1. MnIr3Al4 (space group #47): r2SCAN colour CIELAB (L*) 72, colour CIELAB (a*) 4, colour CIELAB (b*) 4, colour CIELAB (C*) 6
2. CuCdPu2O8 (space group #65): r2SCAN shifted to the HSE06 gap refractive index at long wavelengths 2.57, electronic permittivity 6.60, refractive index at 589 nm 3.00, birefringence at long wavelengths 0.669, birefringence at 589 nm 1.263, onset of direct absorption at 1 per μm 2.29 eV
3. MgTiRuIr (space group #216): r2SCAN bulk modulus 198 GPa
4. CuBSe2 (space group #12): r2SCAN (remark: metallic, and in good metals electrons carry most of the heat) bulk over shear modulus 1.77, longitudinal sound speed 3.65 km/s, transverse sound speed 2.07 km/s, mean sound speed 2.30 km/s, Debye temperature 259 K, minimum lattice thermal conductivity 0.62 W/(m K)